Calculated properties

We ran DFT-r2SCAN on the (100) surface of Ca3PdZn8 [C2/m] (film 13.1 angstroms in thickness) and found that its surface energy is 0.87 J/m2.
We ran HSE12s on GeI2 [P-3m1] and found that its calculated smallest direct gap is 2.590 eV.
We ran r²SCAN+SOC on a Hf atom occupying a Ti lattice site in TiV5Sn2 [P-4m2] (site fraction 1/4) and found that its density of states within about 0.4 eV of the Fermi level is 1.244 states/eV per atom.
When Sc4Ru8Ga2AlIn [I4/mmm] is calculated with PET-MAD-S 1.6 (machine-learned potential), the shear modulus (Hill average) is 65.23 GPa, the Young's modulus (Hill average) is 172.1 GPa, the highest zone-centre vibration of the computed cell is 293.4 cm⁻¹, the energy of mixing from Sc2Ru4GaAl and Sc2Ru4GaIn in the P4/mmm structure is 1.052 meV/atom, the Poisson's ratio (Hill average) is 0.319 and the longitudinal speed of sound in a polycrystal is 5.318 km/s.
We ran DFT-HSE06 on the (110) surface of Y2RuCo [Fm-3m] (9.4 Å film) and found that its density of states within about 0.2 eV of the Fermi level is 0.521 states/eV per atom, its spin polarisation near the Fermi level is -16.75 % and its largest spin moment on one atom is 1.825 μB.
We ran r²SCAN+SOC on the (010) surface of La3Al3Si [Imm2] (film 11.0 angstroms in thickness) and found that its work function is 3.39 eV.
When the (100) surface of Hf2Ni2Zn3 [C2/m] (4.1 Å film) is calculated with DFT-PBEsol, the surface energy is 2.08 J/m2.
We ran HSE06@PBE on the (010) surface of AgBi2S3Cl [P21/m] (film 4.0 angstroms in thickness) and found that its calculated band gap is 2.49 eV.
When Sc2Pt11AuIn2 [I4/mmm] is calculated with vdW-DF2, the volume is 18.2 Å³/atom.
We ran HSE06+D3(BJ) on neutral S on the Se site (site 3 of 3) in ordered InSe0.75S0.25 [Pmm2] (relative to the pure elements, supercell of 32 atoms) (remark: doubtful: it includes the strain energy of another functional's geometry) and found that its defect formation energy is -0.18 eV.
We ran DFT-r2SCAN on HfNb2Ga2 [P4/mbm] and found that its calculated band gap is 0.00 eV.
When TiIn3Al4N8 [P3m1] is calculated with DFT-r2SCAN, the energy of formation is -0.94 eV/atom.
When the (11-20) surface of CdS [R3m] (film 8.2 angstroms in thickness) is calculated with r²SCAN+D3(BJ)-ATM, the surface energy is 0.54 J/m2.
We ran DFT-r2SCAN on an In atom occupying a Hg lattice site in SrHgO2 [R-3m] (site fraction 1/7) and found that its lattice constant a is 3.837 Å, its lattice constant c is 19.26 Å, its mean distance from the doped site to its 2 nearest neighbours is 2.019 Å and its change in volume per atom is 0.259 %.
We ran rVV10 on a Mg atom occupying a Bi lattice site (next to 3 S and 3 Te) in Bi3Sb3S4Te5 [P1] (site fraction 1/6) and found that its calculated widest gap near the Fermi level is 0.454 eV and its calculated gap between filled and empty levels is 0.000 eV.
When 4Hb-TaS2 is calculated with HSE06+D3(BJ), the calculated band gap is 0.00 eV.